Calculated properties

DFT-PBEsol predicts that MgNb₂Rh₃ [P4/mmm, tetragonal] has a compression modulus of 179 GPa.
DFT-PBEsol predicts that VWN2 [Pmm2] has a compression modulus of 380 GPa.
PET-MAD-S 1.6+D3(BJ) (machine-learned potential) predicts that Li₂CaMgBr₄Cl₂ [P1, triclinic] has a compression modulus of 29 GPa.
BLYP gives HfSeH2 [R3m] a compression modulus of 95 GPa.
DFT-PBEsol predicts that Ru₂RhNi [P2/m, monoclinic] has a compression modulus of 301 GPa.
DFT-PBEsol gives Pd₃Nb₂O₈ [P1̄, triclinic] a compression modulus of 66 GPa.
MACE-MPA-0 (machine-learned potential) gives Rb₃AlGa₂Bi₃H₃ [R3, rhombohedral] a compression modulus of 21 GPa.
PET-MAD-S 1.6 (machine-learned potential) gives Ag₂CdSiSe₂Te₂ [Fmm2, orthorhombic] a compression modulus of 47 GPa.